Calculated properties

r2SCAN+rVV10 predicts that a single H2 molecule on freestanding single-layer 1H-MoS2 with a one-ring pore removing three Mo and three S columns (chemisorbed) (remark: one such state, which may not be the lowest) has a largest atomic shift in the 2D host lattice of 0.09 Å, a total m_spin of 0.00 Bohr magnetons, a largest counter-aligned local moment, magnitude within its PAW sphere of 0.57 Bohr magnetons and a largest site-projected magnetic moment, absolute value within its PAW sphere of 0.57 Bohr magnetons.